Calculated properties

We ran HSE06-D3(BJ)//r2SCAN+rVV10 on the reaction Si-H* + HfCl4 → Si-HfCl3* + HCl (ligand exchange on a hydrogen-ended surface) on H-terminated Si(111) with one H per top-layer Si atom (1.15 nm² surface cell) (remark: not checked against measurements) and found that its energy barrier measured from the adsorbed state is 1.96 eV, its ΔE‡ measured from the infinitely separated reactants is 1.39 eV, its reverse reaction barrier relative to the adsorbed product state is 0.38 eV and its effective energy barrier including the desorption step (largest climb from any state to any later state) is 1.96 eV. When the reaction Ru(EtCp)(dmpd) → C14H19Ru* + H* (by C-H scission; Ru(EtCp)(dmpd) = (2,4-dimethylpentadienyl)(ethylcyclopentadienyl)ruthenium) on bare Ru(0001) (1.01 nm² cell) is calculated with rev-vdW-DF2//r2SCAN+rVV10 (remark: r2SCAN+rVV10 missed its lab check on barriers; a lower path may exist; crowded by its periodic images; the adsorbed molecule has a nearly broken bond), the reaction barrier from the adsorbed state is 1.54 eV. We ran HSE06-D3(BJ)//r2SCAN+rVV10 with a ωB97M-V cluster correction on the etch step (*N)SiF3 + H2(g) → *NH + SiHF3(g) (H2 breaking the last Si-N back bond; once the site has reacted with 2 HF; the site also has a dative bond) on β-Si3N4(0001) with 6.0 NH2 and 6.0 NH per nm² (1.50 nm² cell) (remark: r2SCAN+rVV10 missed its lab check on barriers; the reference surface relaxed to a lower form) and found that its activation energy E_a with respect to the adsorbed reactant state is 2.05 eV, its transition-state energy minus the sum of the isolated reactant energies is 1.97 eV and its activation energy of the reverse reaction starting from the adsorbed products is 1.81 eV. We ran ωB97M-V//r2SCAN+rVV10 on the reaction O-H* + Hf(MeCp)2Me(OMe) → O-Hf(MeCp)2Me* + MeOH (Hf(MeCp)2Me(OMe) = methoxo(methyl)bis(methylcyclopentadienyl)hafnium) on methylated amorphous SiO2 with 2.8 Si-CH3/nm² and 1.4 OH/nm² (model of SiOCH) (1.45 nm² supercell) (remark: r2SCAN+rVV10 missed its lab check on barriers; one patch of a glass that a learned potential made; the slab may have a lower form) and found that its reaction barrier from the adsorbed state is 0.54 eV and its transition-state level, with the zero of energy at the separated reactants is -0.62 eV. We ran RPBE//r2SCAN+rVV10 on the etch step (*Si)3CH + H2O(g) → (*Si)3C(OH) + H2(g) (H2O replacing H) on 4H-SiC(000-1) surface with each topmost C atom terminated by one H atom (0.98 nm² surface cell) (remark: r2SCAN+rVV10 missed its lab check on barriers; a lower path may exist; on the hexagonally stacked one of this polytype's two terraces) and found that its activation energy E_a with respect to the adsorbed reactant state is 4.51 eV, its transition-state energy minus the sum of the isolated reactant energies is 4.57 eV, its activation energy of the reverse reaction starting from the adsorbed products is 2.99 eV and its overall E_a (max. rise from any state to a later one, incl. desorption) is 4.57 eV. When the etch step *Mo + *OH + HF(g) → *Mo-F + H2O(g) (HF turning OH into H2O; once the site has reacted with 1 HF) on Mo(110), with half a layer of O in threefold hollows (2×1) (1.12 nm² surface cell) is calculated with RPBE//r2SCAN+rVV10 (remark: not checked against measurements; a lower path may exist), the energy barrier from the adsorbed state is 0.46 eV, the relative energy of the transition state, with the separated reactants as zero is 0.20 eV and the activation energy of the reverse reaction, measured from the adsorbed products is 0.01 eV. When the reaction Hf(NMe2)4 → C8H23HfN4* + H* (by C-H scission; Hf(NMe2)4 = tetrakis(dimethylamido)hafnium) at a full inhibitor layer of aniline (bound by aniline → C6H6N* + ½ H2; 2.0 per nm²) on clean (110) facet of W (1.48 nm² supercell) is calculated with optB88-vdW//r2SCAN+rVV10 (remark: not checked against measurements; its electronic state is in doubt), the reaction barrier from the adsorbed state is 0.67 eV. We ran ωB97M-V//r2SCAN+rVV10 on the reaction C6H11O* + H* → C6H12O at a full inhibitor layer of 3-hexyne (bound by hexyne + H* → C6H11*; 3.0 per nm²) on hydroxylated m-ZrO2(-111) with 4.5 bridging OH/nm² (1.33 nm² supercell) (remark: r2SCAN+rVV10 missed its lab check on layers' densities and losses) and found that its energy barrier is 1.37 eV, its reaction energy to the adsorbed products is 1.15 eV, its reaction energy ΔE, products fully separated is 2.55 eV and its energy required to desorb the gaseous product is 1.40 eV. When the reaction Ga(CH3)3(g) → Ga(CH3)2* + CH3* (dissociative adsorption) at neighbouring atoms of two dimers in one row (bare Ge and bare Ge) on Si(001)-(2×1) with all other surface sites capped by H (2.36 nm² surface cell) is calculated with r2SCAN+rVV10 (remark: this method missed its lab check on barriers; no saddle was found), the forward barrier from the beginning of the reaction path is 0.00 eV. When the reaction H* + H* → H2(g) (recombinative desorption; both atoms leave one Ge atom) with both atoms from the first of two neighbouring top atoms that aren't dimerised (GeH-H and GeH-H) on H-covered Ge(001)-2×1, strained by −1.5% in its plane (2.48 nm² cell) is calculated with RPBE//r2SCAN+rVV10 (remark: r2SCAN+rVV10 missed its lab check on barriers), the energy barrier is 1.55 eV and the reverse reaction barrier relative to the adsorbed product state is 0.74 eV. We ran HSE06-D3(BJ)//r2SCAN+rVV10 on the reaction HfCl4 → HfCl3* + Cl* on amorphous InGaZnO4 with 6.9 OH per nm² (1.16 nm² cell) (remark: r2SCAN+rVV10 missed its lab check on barriers; a lower path may exist; an unconfirmed saddle; includes a rearrangement of the surface; one patch of a glass that a learned potential made; other bonds change too; the adsorbed molecule has a nearly broken bond; the slab has a lower form) and found that its reaction barrier from the adsorbed state is 1.57 eV. When the reaction InMe3 → InMe2* + Me* (InMe3 = trimethylindium) on amorphous HfO2 surface with an OH density of 6.7 nm⁻² (1.19 nm² supercell) is calculated with r2SCAN+rVV10 (remark: this method missed its lab check on barriers; one patch of a glass that a learned potential made; the saddle may be that of another motion), the reaction barrier from the adsorbed state is 0.33 eV and the transition-state level, with the zero of energy at the separated reactants is -0.93 eV. When the reaction O-H* + HfCl4 → O-HfCl3* + HCl (first ligand exchange) on hydroxylated bixbyite Y2O3(111), with 3.1 bridging OH per nm² (1.94 nm² cell) is calculated with RPBE//r2SCAN+rVV10 (remark: r2SCAN+rVV10 missed its lab check on barriers; a barrierless path may exist; a lower path may exist; the saddle may be that of another motion), the energy barrier measured from the adsorbed state is 1.33 eV and the ΔE‡ measured from the infinitely separated reactants is -0.35 eV. We ran rev-vdW-DF2//r2SCAN+rVV10 on the etch step *AlF + HF(g) → *AlF-F + H (on 1 O) (HF splitting its H-F bond; once the site has reacted with 1 HF) on adsorbate-free α-Al2O3(0001) (1.37 nm² surface cell) (remark: not checked against measurements; a barrierless path may exist) and found that its energy barrier from the adsorbed state is 0.57 eV, its relative energy of the transition state, with the separated reactants as zero is -0.09 eV and its activation barrier in the reverse direction is 0.19 eV. When the ligand transfer F* + AlCl(CH3)2 → Cl* + AlF(CH3)2, which hands Cl to a top Ca atom (originally bonded to 7 F) on CaF2 (111) surface (1.52 nm² surface cell) is calculated with ωB97M-V//r2SCAN+rVV10 (remark: r2SCAN+rVV10 missed its lab check on barriers; a higher saddle may lie on the way; a lower path may exist), the energy barrier from the adsorbed state is 0.90 eV, the relative energy of the transition state, with the separated reactants as zero is -0.84 eV, the activation energy of the reverse reaction, measured from the adsorbed products is 1.36 eV and the overall activation barrier including product desorption (maximum energy increase from any state to a subsequent one) is 1.79 eV. We ran r2SCAN+rVV10 on the etch step SF6(g) → 2 F (each on 2 Cu) + SF4 (on 1 Cu), where the SF4 is held only through its F, with no bond from its S to the surface (SF6 breaking its S-F bond) on (100)-oriented copper with a clean surface (1.01 nm² surface cell) (remark: not checked against measurements; a structure isn't fully relaxed) and found that its energy barrier from the adsorbed state is 0.35 eV, its relative energy of the transition state, with the separated reactants as zero is 0.09 eV, its activation barrier in the reverse direction is 2.73 eV and its overall barrier (largest rise from any state to a later one) is 0.35 eV.